First-principles data

ThCuPO in P4/nmm (under biaxial strain of +1% in the (110) plane) was studied in GGA-PBEsol, where its V/N equals 15.5 Å³/atom. scheelite-type SmAsO4 was studied in MACE-MPA-0 (machine-learned potential), where its heat of formation equals -2.51 eV atom⁻¹. Within HSE12s, Eu2Zn2GeSn in P-6m2 (remark: doubtful: it relaxed to a cell whose proportions differ from the given one's by over 8%) is found to have a lowest ω_opt(Γ) (< 0 if imaginary) of 57.80 1/cm. PdNb2S6 in C2/m (+2% [010] uniaxial strain) was studied in HSE06+D3(BJ) (remark: doubtful), where its theoretical bandgap energy equals 0.27 eV. Within LDA (VWN), AlB2-type PuB2 (remark: not the ground state) is found to have a DOS near E_F (about ±0.2 eV) of 1.857 states/eV per atom, an average v_F of 1.358 10⁵ m/s, a spin polarization P close to the Fermi level of 71.31 % and a max. atomic spin moment m_s of 3.707 μ_B. Within r²SCAN, RhCu2Al4 in Cmmm (under biaxial strain of +1% in the (001) plane) is found to have a distance from copper to the furthest atom in its first coordination sphere of 3.076 Å and an out-of-plane strain normal to (001) of -0.735 %. Zn7Ni in Fm-3m was studied in GGA-PBEsol, where its compression modulus equals 115 GPa. Within HSE, HfZr2TiO8 in C222 ((010) plane strained biaxially by +3%, remaining dimensions unchanged) is found to have a theoretical min. direct gap of 4.255 eV.